compound, case, functional, remark, log10 of the uptake rate on Mo(110) over that on methylated SiO2 (150 °C), log10 of the uptake rate on Mo(110) over that on methylated SiO2 (250 °C), log10 of the uptake rate on Mo(110) over that on methylated SiO2 (350 °C)
bare Mo(110) versus amorphous SiO2 with 4.1 Si-CH3 per nm², "initial uptake of Mo(CO)6 with no inhibitor, precursor at 10 Pa", transition-state theory on rev-vdW-DF2//r2SCAN+rVV10 (no better than guessing on published processes), "this method missed its lab check on sticking probabilities; first steps on ideal surfaces, not a film's selectivity; one patch of a glass that a learned potential made; the slab may have a lower form; this approach missed its lab check on selectivity; uptake on Mo(110) may be too high", 14.8, 12.6, 11.0